DFT results

Formula	System	Method	Remark	κph at 300 K for a 20 nm phonon-boundary scattering length [W/(m·K)]	κph at 300 K for a 100 nm phonon-boundary scattering length [W/(m·K)]	κph at 300 K for a 1000 nm phonon-boundary scattering length [W/(m·K)]
3C-silicon carbide	Gd_{C}, charge state +3, off-center Gd, free-carrier scattering neglected, defect concentration 1×10²⁰ cm⁻³	PBEsol (partly with r2SCAN force constants) + T-matrix and Boltzmann transport	the same calculation in r2SCAN missed its lab check on dopants that give free carriers; the defect's scattering is probably a little low; may not be converged in the phonon mesh; from a small supercell, whose images affect the defect strongly	24.2	44.2	60.5